Computed values

Compound & Space group & System & observed & Theory & Calculated energy band gap [eV] \\
\hline
LaScAsTe & R3m & - & - & LDA (VWN) & 0.00 \\
MgAl2SnO6 & P-3m1 & on the lattice of MgGa2SnO6 & - & HSE06+D3(BJ) & 1.43 \\
cubic HfNb$_{3}$P$_{4}$ & Pm-3m & - & - & r²SCAN-L & 0.00 \\
trigonal RbCdTlCl$_{6}$ & P312 & - & - & r2SCAN & 2.85 \\
HfTi2SiC4 & P3m1 & - & - & r²SCAN50 & 3.70 \\
triclinic SO$_{2}$ & P1 & pressure: 2 GPa & - & HSE06+D3 & 4.12 \\
BeTe & F-43m & - & band gap = 2.8 eV (indirect) & HSE12 & 2.92 \\
monoclinic LuTaS$_{4}$ & P2/c & - & - & HSE06 & 1.76 \\